DFT results

| Crystal | Symmetry | System | Method | Remark | Formation energy above that of the most favorable O site, at the Ni-rich extreme where the formation energy of a native defect falls to zero [eV] |
|---|---|---|---|---|---|
| nickel monosilicide | Pnma | oxygen displaced off-center from the nickel lattice site | RPBE | not checked against measurements | 0.43 |